Ta4BeB7 (P6_3/mmc, hexagonal); r2SCAN; modulus of rigidity (G): 237 GPa; Young's modulus: 563 GPa
GaSiTe (R-3m, rhombohedral); r2SCAN+rVV10; hydrogenic donor binding energy: 33.0 meV; effective donor Bohr radius a_D: 20.5 Å; static permittivity ε_s in the screened Coulomb potential of a point charge: 10.5
ZrTiMoO7 (P2_1/c, monoclinic); r2SCAN+rVV10; formation energy: -2.94 eV/atom
ordered Cd0.5Zn0.5SiN2 (Pc, monoclinic); HSE06; magnetic moment per atom: 0.00 μB per atom
Nb2MoCN2 (Amm2, orthorhombic); PBEsol; modulus of rigidity (G): 234 GPa; Young's modulus: 574 GPa
ScHfN2 (R-3m); PBEsol; bulk modulus K: 246 GPa
BaCu4Si (P-6m2); r2SCAN; formation energy: -0.04 eV/atom
RhPd3Bi8 (10-11) surface (R-3, rhombohedral); r2SCAN+rVV10; surface formation energy: 0.71 J/m^2
Y3Ge5 (Fdd2); r2SCAN; crystal density: 6.08 g/cc; formation energy ΔE_cp relative to the most competing phases: 0 meV atom⁻¹; cohesive energy: 4.74 eV/atom; total DOS at the Fermi energy: 0.35 per eV per atom
LiBaScS3 (Cmcm, orthorhombic); r2SCAN; bulk modulus K: 58 GPa
KBaMn3As3 (P4/nmm, tetragonal); r2SCAN+rVV10; V/N: 23.3 Å³ per atom
Cs2Cu2TiGeS6 (C2, monoclinic); r2SCAN+rVV10; crystal density: 3.80 g/cc; formation energy ΔE_cp relative to the most competing phases: 61 meV atom⁻¹; cohesive energy: 4.12 eV/atom